Simulation summary

compound & symmetry & theory & result \\
\hline
Rb2PbGeBr6 & P21 & r2SCAN & density 4.16 g/cm³; energy above competing phases 8 meV/atom; cohesive energy 2.94 eV/atom \\
cubic MgRh2Ga & Fm-3m & PBEsol & formation energy -0.67 eV/atom \\
trigonal Cu2ZrCl6 & P-3 & r²SCAN+D4 & volume 23.0 Å³/atom \\
Rb2Tl3InCr6O24 & P-3 & r²SCAN+rVV10 & net magnetic moment 0.00 μB/atom \\
Tl8V2O9 & P-3 & r²SCAN+rVV10 & density 7.46 g/cm³; cohesive energy 4.26 eV/atom \\
trigonal Sc2Mg6SnC & P3m1 & r2SCAN & largest atomic moment 0.10 μB; magnetisation 0.03 T; size of the spin polarisation at Fermi level 5 % \\
orthorhombic Ca2CdP2 & Cmc2_1 & r²SCAN+rVV10 & density 3.61 g/cm³; energy above competing phases -46 meV/atom; cohesive energy 3.66 eV/atom \\
rhombohedral Ca2Cd2P2Te & R-3m & G0W0@r²SCAN (with r²SCAN's spin-orbit coupling added) & calculated least direct gap by G0W0 with spin-orbit coupling 1.88 eV; calculated excess of the least direct gap over the band gap by G0W0 with spin-orbit coupling 0.05 eV \\
trigonal KNaSO4 & P3m1 & HSE06 & calculated least direct gap 7.17 eV \\
triclinic Li3MoO4 & P-1 & r2SCAN & harmonic heat capacity per volume at 298 K by r2SCAN 3.41 MJ/(m³·K) \\
rhombohedral SrPd3H2 & R-3m & r2SCAN & volume 14.2 Å³/atom \\
orthorhombic SrPdAs2 & Pmmm & r²SCAN+rVV10 & volume 24.0 Å³/atom \\